Calculated properties

Task: estimate the harmonic transition-state theory on RPBE//rev-vdW-DF2 result for CH₃CH₂CHCH₂(a) → CH₃CHCHCH₂(a) + H(a) on the Rh(211) facet.
Answer: 200 °C forward rate constant, log10(k/s⁻¹) 12.2, 300 °C forward rate constant, log10(k/s⁻¹) 12.4, 400 °C forward rate constant, log10(k/s⁻¹) 12.5, log10 of the reverse rate constant in s⁻¹ at 300 °C, per site at unit coverages 7.2 and reactive sticking coefficient at 300 °C (log10) -0.1

Task: estimate the harmonic transition-state theory on RPBE//rev-vdW-DF2 result for the reaction PhEt* → cyclo[C(CH2CH2)CHCHCHCHCH]* + H* on Ru(10-15) (PhEt: ethylbenzene).
Answer: 200 °C forward rate constant, log10(k/s⁻¹) 8.9, 300 °C forward rate constant, log10(k/s⁻¹) 9.5, 400 °C forward rate constant, log10(k/s⁻¹) 9.9, log10 of the reverse rate constant in s⁻¹ at 300 °C, per site at unit coverages 6.5 and reactive sticking coefficient at 300 °C (log10) -2.2

Task: estimate the harmonic transition-state theory on r²SCAN+rVV10//rev-vdW-DF2 result for AlCl₂(a) → AlCl(a) + Cl(a) on the Ni(111) facet (remark: the same calculation in rev-vdW-DF2 missed its lab check on barriers).
Answer: 200 °C forward rate constant, log10(k/s⁻¹) 11.5, 300 °C forward rate constant, log10(k/s⁻¹) 11.6, 400 °C forward rate constant, log10(k/s⁻¹) 11.8 and log10 of the reverse rate constant in s⁻¹ at 300 °C, per site at unit coverages 9.3

Q: What does harmonic transition-state theory on RPBE//rev-vdW-DF2 give for the reaction Ti(CH3CH(CH3)O)(NH2)* → Ti(CH3CH(CH3)O)(NH)* + H* on N/Ti-terminated TiN(100) (remark: the barrier may be too low, as DFT didn't follow the whole path)?
A: The 200 °C forward rate constant, log10(k/s⁻¹) is 5.2, the 300 °C forward rate constant, log10(k/s⁻¹) is 6.6, the 400 °C forward rate constant, log10(k/s⁻¹) is 7.5 and the log10 of the reverse rate constant in s⁻¹ at 300 °C, per site at unit coverages is 11.0.

Task: estimate the harmonic transition-state theory on optB88-vdW//rev-vdW-DF2 result for WHBr(a) → WBr(a) + H(a) on the W(110) facet (remark: the same calculation in rev-vdW-DF2 missed its lab check on barriers).
Answer: 200 °C forward rate constant, log10(k/s⁻¹) 7.1, 300 °C forward rate constant, log10(k/s⁻¹) 8.2, 400 °C forward rate constant, log10(k/s⁻¹) 9.0 and log10 of the reverse rate constant in s⁻¹ at 300 °C, per site at unit coverages 9.7

Task: estimate the harmonic transition-state theory on rev-vdW-DF2 result for the reaction Mo((CH3)3CN)2Cl2* + B* → Mo((CH3)3CN)2Cl* + BCl* on Mo(110) (remark: this method missed its lab check on barriers; the barrier may be far too high, as the path may not begin at the reactant's lowest pose).
Answer: log10 k_fwd (s⁻¹ per site, unit coverages) at 200 °C 1.7, log10 k_fwd (s⁻¹ per site, unit coverages) at 300 °C 3.6, log10 k_fwd (s⁻¹ per site, unit coverages) at 400 °C 4.9 and log10 of the reverse rate constant in s⁻¹ at 300 °C, per site at unit coverages 7.2

Q: What does harmonic transition-state theory on r²SCAN+rVV10//rev-vdW-DF2 give for SiCl_ads → Cl_ads + Si_ads on the (0001) surface of cobalt (remark: the same calculation in rev-vdW-DF2 missed its lab check on barriers)?
A: The 200 °C forward rate constant, log10(k/s⁻¹) is 8.0, the 300 °C forward rate constant, log10(k/s⁻¹) is 8.8, the 400 °C forward rate constant, log10(k/s⁻¹) is 9.4 and the log10 of the reverse rate constant in s⁻¹ at 300 °C, per site at unit coverages is 7.5.

Task: estimate the harmonic transition-state theory on RPBE//rev-vdW-DF2 result for CH₂N(a) → CH₂(a) + N(a) on the Ir(111) facet.
Answer: 200 °C forward rate constant, log10(k/s⁻¹) -2.5, 300 °C forward rate constant, log10(k/s⁻¹) 0.3, 400 °C forward rate constant, log10(k/s⁻¹) 2.3 and log10 of the reverse rate constant in s⁻¹ at 300 °C, per site at unit coverages 0.6

Task: estimate the harmonic transition-state theory on RPBE//rev-vdW-DF2 result for the dissociation step *CCC → *C2 + *C on the (111) facet of NiSi terminated by both Ni and Si (remark: a much lower path may exist).
Answer: 200 °C forward rate constant, log10(k/s⁻¹) -7.8, 300 °C forward rate constant, log10(k/s⁻¹) -4.0 and 400 °C forward rate constant, log10(k/s⁻¹) -1.4

Q: What does harmonic transition-state theory on r²SCAN+rVV10//rev-vdW-DF2 give for H–N bond breaking in NH* to yield H* and N* on Si-terminated PtSi(011) (crystal axes b < a < c) (remark: the same calculation in rev-vdW-DF2 missed its lab check on barriers; the surface itself rearranges)?
A: The 200 °C forward rate constant, log10(k/s⁻¹) is -7.0, the 300 °C forward rate constant, log10(k/s⁻¹) is -3.5, the 400 °C forward rate constant, log10(k/s⁻¹) is -1.1 and the log10 of the reverse rate constant in s⁻¹ at 300 °C, per site at unit coverages is 0.8.

Q: What does harmonic transition-state theory on rev-vdW-DF2 give for the reaction Ir(acac)(CO)2* → Ir(CO)2* + acac* on Si-terminated IrSi(011) (axes b < a < c) (acac: acetylacetonate) (remark: this method missed its lab check on barriers)?
A: The 200 °C forward rate constant, log10(k/s⁻¹) is 12.2, the 300 °C forward rate constant, log10(k/s⁻¹) is 12.5, the 400 °C forward rate constant, log10(k/s⁻¹) is 12.7, the log10 of the reverse rate constant in s⁻¹ at 300 °C, per site at unit coverages is 1.8 and the reactive sticking coefficient at 300 °C (log10) is 0.0.

Q: What does harmonic transition-state theory on RPBE//rev-vdW-DF2 give for the reaction AlH3(N(CH3)3)* → AlH3* + N(CH3)3* on Al/Ni-terminated NiAl(110) precovered with 8.5 CO per nm² (0.94 nm² cell) (remark: only an estimate, as no saddle converged; may be too fast, as any rise to the separated fragments isn't counted; the reactant is unbound in this method, so this means little)?
A: The 200 °C forward rate constant, log10(k/s⁻¹) is 9.0, the 300 °C forward rate constant, log10(k/s⁻¹) is 10.0 and the 400 °C forward rate constant, log10(k/s⁻¹) is 10.7.

Q: What does harmonic transition-state theory on RPBE//rev-vdW-DF2 give for Al(C₂H₅)(CH₃O)* → Al(C₂H₅)* + CH₃O* on Al-terminated Al₃Ta(110) (remark: the saddle has no imaginary mode on a rigid slab)?
A: The 200 °C forward rate constant, log10(k/s⁻¹) is 6.1, the 300 °C forward rate constant, log10(k/s⁻¹) is 7.2, the 400 °C forward rate constant, log10(k/s⁻¹) is 7.9 and the log10 of the reverse rate constant in s⁻¹ at 300 °C, per site at unit coverages is 12.0.

Task: estimate the harmonic transition-state theory on rev-vdW-DF2 result for SiH₂Cl₂* dissociation to SiH₂Cl* + Cl* over Br-precovered (8.8 nm⁻²), Si-terminated C54-TiSi₂(111) (1.36 nm² of surface per periodic cell) (remark: this method missed its lab check on clean surfaces' barriers; the surface itself rearranges; the layer rearranges into a lower form than its reference; the layer has a lower arrangement that the search missed; counts from the reactant's rearranged layer; the top may be too high, as its layer is in a higher form than the reactant's; the search may have missed a lower arrangement of the layer; may include a further rebuilding of the surface; the layer is metastable; only an estimate, as no saddle converged).
Answer: 200 °C forward rate constant, log10(k/s⁻¹) -18.6, 300 °C forward rate constant, log10(k/s⁻¹) -13.4 and 400 °C forward rate constant, log10(k/s⁻¹) -9.7

Task: estimate the harmonic transition-state theory on r²SCAN+rVV10//rev-vdW-DF2 result for the reaction AlF* → Al* + F* on Al-terminated γ-TiAl(110) (remark: the same calculation in rev-vdW-DF2 missed its lab check on barriers; the saddle has no imaginary mode on a rigid slab; the energy of spin polarization is rev-vdW-DF2's; the slab's lower magnetic state isn't used).
Answer: 200 °C forward rate constant, log10(k/s⁻¹) 1.4, 300 °C forward rate constant, log10(k/s⁻¹) 3.3, 400 °C forward rate constant, log10(k/s⁻¹) 4.6, log10 of the reverse rate constant in s⁻¹ at 300 °C, per site at unit coverages 11.9 and reactive sticking coefficient at 300 °C (log10) 0.0

Task: estimate the harmonic transition-state theory on r²SCAN+rVV10//rev-vdW-DF2 result for the reaction CHC* → CH* + C* on Al/Sc-terminated Al3Sc(111) precovered with 13.8 N per nm² (1.16 nm² of surface per periodic cell) (remark: the same calculation in rev-vdW-DF2 missed its lab check on clean surfaces' barriers; the surface itself rearranges; the layer rearranges into a lower form than its reference; the layer has a lower arrangement that the search missed; the barrier may be too high, as the path starts above the reactants' lowest state; counts from the reactant's rearranged layer; the top may be too high, as its layer is in a higher form than the reactant's; the layer is metastable).
Answer: 200 °C forward rate constant, log10(k/s⁻¹) -19.6, 300 °C forward rate constant, log10(k/s⁻¹) -14.1 and 400 °C forward rate constant, log10(k/s⁻¹) -10.2

Q: What does harmonic transition-state theory on optB88-vdW//rev-vdW-DF2 give for the reaction CNH2* → NH2* + C* on Si-terminated TaSi2(10-12) (remark: the same calculation in rev-vdW-DF2 missed its lab check on barriers; the surface itself rearranges)?
A: The 200 °C forward rate constant, log10(k/s⁻¹) is 1.9, the 300 °C forward rate constant, log10(k/s⁻¹) is 3.9, the 400 °C forward rate constant, log10(k/s⁻¹) is 5.3 and the log10 of the reverse rate constant in s⁻¹ at 300 °C, per site at unit coverages is -1.2.

Q: What does harmonic transition-state theory on RPBE//rev-vdW-DF2 give for the reaction Al(EtCp)I2* → Al(EtCp)I* + I* on Al/Ir-terminated IrAl(110) (remark: the barrier may be too low, as DFT didn't follow the whole path; the barrier may be far too high, as the path may not begin at the reactant's lowest pose)?
A: The 200 °C forward rate constant, log10(k/s⁻¹) is 7.7, the 300 °C forward rate constant, log10(k/s⁻¹) is 8.7, the 400 °C forward rate constant, log10(k/s⁻¹) is 9.4, the log10 of the reverse rate constant in s⁻¹ at 300 °C, per site at unit coverages is 5.8 and the reactive sticking coefficient at 300 °C (log10) is 0.0.

Q: What does harmonic transition-state theory on optB88-vdW//rev-vdW-DF2 give for the TaN(10-11) surface reaction HN(CH₃)₂* → N(CH₃)₂* + H* (ε phase, N-terminated slab) (remark: the same calculation in rev-vdW-DF2 missed its lab check on barriers)?
A: The 200 °C forward rate constant, log10(k/s⁻¹) is 5.7, the 300 °C forward rate constant, log10(k/s⁻¹) is 7.0, the 400 °C forward rate constant, log10(k/s⁻¹) is 7.9, the log10 of the reverse rate constant in s⁻¹ at 300 °C, per site at unit coverages is -2.0 and the reactive sticking coefficient at 300 °C (log10) is 0.0.

Q: What does harmonic transition-state theory on r²SCAN+rVV10//rev-vdW-DF2 give for CH₂CCH(a) → CHCCH(a) + H(a) on the Cu(111) facet (remark: the same calculation in rev-vdW-DF2 missed its lab check on barriers)?
A: The 200 °C forward rate constant, log10(k/s⁻¹) is 0.0, the 300 °C forward rate constant, log10(k/s⁻¹) is 2.3, the 400 °C forward rate constant, log10(k/s⁻¹) is 3.9 and the log10 of the reverse rate constant in s⁻¹ at 300 °C, per site at unit coverages is 5.9.

Task: estimate the harmonic transition-state theory on rev-vdW-DF2 result for the surface step AlI₂* + CuI* → AlI₃* + Cu* on the aluminum-terminated (001) face of θ-CuAl₂ (remark: this method missed its lab check on barriers; the saddle is only one stage's, and another may be higher; DFT didn't follow the whole path).
Answer: log10 k_fwd (s⁻¹ per site, unit coverages) at 200 °C 6.7, log10 k_fwd (s⁻¹ per site, unit coverages) at 300 °C 7.7 and log10 k_fwd (s⁻¹ per site, unit coverages) at 400 °C 8.4